CaGa2 [P63/mmc] | LDA | N(E) within ~0.2 eV of EF 0.129 states/eV per atom
NiRuGe₄ [R3̄m] | PBE | N(E) within ~0.2 eV of EF 0.479 states/eV per atom
NiAl4 [I4/m], (110) surface, 17.3 Å film | PBE | N(E) within ~0.2 eV of EF 0.489 states/eV per atom
Al₃GaAs₄ [P3̄m1] | PBE | N(E) within ~0.2 eV of EF 0.284 states/eV per atom